Within DFT (PBEsol), Pd3Al2Sn3 (R-3m, #166) is found to have a theoretical density of 8.329 g/cc, an average distance from each atom to its closest neighbor of 2.779 Å, a unit-cell parameter a of 6.335 Å, a c of 12.55 Å and an average distance from the Al site to its 6 nearest neighbors of 2.779 Å.
Within HSE06 hybrid DFT, Ag3TlZrS4 (P-43m, #215) is found to have a theoretical density of 4.940 g/cc, an average distance from each atom to its closest neighbor of 2.557 Å, a unit-cell parameter a of 6.310 Å and an average distance from the Zr site to its 4 nearest neighbors of 2.405 Å.
Ca2HfBiO6 (C2/m) was studied in r2SCAN meta-GGA, where its theoretical density equals 6.771 g/cc, its average distance from each atom to its closest neighbor equals 2.136 Å, its unit-cell parameter a equals 9.949 Å, its b lattice parameter equals 5.853 Å, its c equals 5.762 Å and its ∠(a, c) of the conventional cell equals 124.5 degrees.
Within r2SCAN meta-GGA, Sc3Sb2Te (C2/m, #12) (ordered variant in C2/m) is found to have a theoretical density of 5.475 g/cc, an average distance from each atom to its closest neighbor of 2.920 Å, a unit-cell parameter a of 7.210 Å, a b lattice parameter of 12.51 Å, a c of 7.216 Å and a ∠(a, c) of the conventional cell of 109.4 degrees.
MoCoSi (P4/nmm, #129) was studied in r2SCAN meta-GGA, where its theoretical density equals 8.086 g/cc, its average distance from each atom to its closest neighbor equals 2.345 Å, its unit-cell parameter a equals 3.491 Å, its c equals 6.165 Å and its min. NN distance for Mo equals 2.561 Å.
Within r2SCAN meta-GGA, Ta4Ir (I4/m, #87) is found to have a theoretical density of 17.79 g/cc, an average distance from each atom to its closest neighbor of 2.798 Å, a unit-cell parameter a of 7.174 Å, a c of 3.322 Å and an average distance from the Ir site to its 8 nearest neighbors of 2.798 Å.
Within r2SCAN meta-GGA, NbV4Rh (F-43m) (-3% uniaxial strain along [001]) is found to have a theoretical density of 7.838 g/cc, an average distance from each atom to its closest neighbor of 2.573 Å, a d_min(Rh–first shell) of 2.830 Å, a longest Rh–neighbour distance in the first coordination sphere of 3.019 Å and an average lateral strain of 1.125 %.
Pb2MgSnTe4 (R3m, #160) was studied in DFT (PBEsol), where its theoretical density equals 7.149 g/cc, its average distance from each atom to its closest neighbor equals 3.107 Å, its unit-cell parameter a equals 4.444 Å, its c equals 43.51 Å and its average distance from the Mg site to its 6 nearest neighbors equals 3.010 Å.
Ge3Te4 (R-3m, #166) was studied in rev-vdW-DF2, where its theoretical density equals 6.248 g/cc, its average distance from each atom to its closest neighbor equals 2.851 Å, its unit-cell parameter a equals 4.029 Å, its c equals 41.31 Å and its average distance from the Ge site to its 6 nearest neighbors equals 2.934 Å.
Rb2SnSeTe (P21/m, #11) was studied in r2SCAN meta-GGA, where its theoretical density equals 3.821 g/cc, its average distance from each atom to its closest neighbor equals 3.008 Å, its unit-cell parameter a equals 9.501 Å, its b lattice parameter equals 4.560 Å, its c equals 10.18 Å and its ∠(a, c) of the conventional cell equals 102.0 degrees.
L12 PdCu3 (under uniaxial strain of +2% in the [001] direction) was studied in r2SCAN meta-GGA, where its theoretical density equals 9.880 g/cc, its average distance from each atom to its closest neighbor equals 2.580 Å, its d_min(Pd–first shell) equals 2.580 Å, its longest Pd–neighbour distance in the first coordination sphere equals 2.616 Å and its average lateral strain equals -0.775 %.
Within r2SCAN meta-GGA, PbNb2O6 (Pmma, #51) is found to have a theoretical density of 6.316 g/cc, an average distance from each atom to its closest neighbor of 2.027 Å, a unit-cell parameter a of 10.37 Å, a b lattice parameter of 3.880 Å and a c of 6.392 Å. In experiments on PbNb2O6 (phase not stated), the density is 6.6 g/cm³ (298 K).
Within r2SCAN meta-GGA, Ba2SnSTe2Se (Immm, #71) is found to have a theoretical density of 5.311 g/cc, an average distance from each atom to its closest neighbor of 2.911 Å, a unit-cell parameter a of 5.142 Å, a b lattice parameter of 5.314 Å, a c of 17.38 Å and an average distance from the Sn site to its 6 nearest neighbors of 2.707 Å.
CsInS2 (R-3m) was studied in HSE06 hybrid DFT, where its theoretical density equals 4.809 g/cc, its average distance from each atom to its closest neighbor equals 2.867 Å, its unit-cell parameter a equals 3.957 Å, its c equals 23.82 Å and its average distance from the In site to its 6 nearest neighbors equals 2.675 Å.
ScTaMn4 (P4/mmm) was studied in DFT (PBEsol), where its theoretical density equals 9.232 g/cc, its average distance from each atom to its closest neighbor equals 2.504 Å, its unit-cell parameter a equals 2.921 Å, its c equals 9.396 Å and its average distance from the Ta site to its 14 nearest neighbors equals 2.719 Å.
Within DFT (PBEsol), La2AgSb2O (C2/m, #12) is found to have a theoretical density of 7.245 g/cc, an average distance from each atom to its closest neighbor of 2.582 Å, a unit-cell parameter a of 15.92 Å, a b lattice parameter of 4.452 Å, a c of 11.51 Å and a ∠(a, c) of the conventional cell of 133.5 degrees.